LiCs2Cl3 in Cmcm by HSE → calculated minimum vertical gap between the valence and conduction bands 6.63 eV
Sr5Cd2Se7 in C2/m by HSE → calculated minimum vertical gap between the valence and conduction bands 2.66 eV
PuMgO4 in Cmmm by r²SCAN → calculated minimum vertical gap between the valence and conduction bands 0.68 eV
VCsI3 in Pm-3m by HSE → calculated minimum vertical gap between the valence and conduction bands 3.25 eV
ordered Ge0.75Si0.25 in I-42d by r²SCAN → calculated minimum vertical gap between the valence and conduction bands 0.93 eV
KSbB2O6 in R-3 by r²SCAN → calculated minimum vertical gap between the valence and conduction bands 4.90 eV
β-arsenic telluride by HSE → calculated minimum vertical gap between the valence and conduction bands 0.60 eV; vs measured: As2Te3 (C2/m): band gap 1.0 eV (298 K)
Sn3KAs3 in Pnma by HSE → calculated minimum vertical gap between the valence and conduction bands 1.10 eV